crystal; case; method; remark; passivation reaction energy (negative if exothermic) exchanging atoms with trigonal Se and N2 molecules (Fermi level at mid-gap of Al0.25Ga0.75N) [eV]
Se atom taking the place of an N dangling-bond atom backed by two Si and one Ga, near the interface of Si₃N₄ deposited on polar-face Al₀.₂₅Ga₀.₇₅N; 1.3 Å on the a-Si₃N₄ side of interface 1, Al₀.₂₅Ga₀.₇₅N(0001) metal face; DFT-HSE06; "one site in one model; not checked against measurements"; 0.21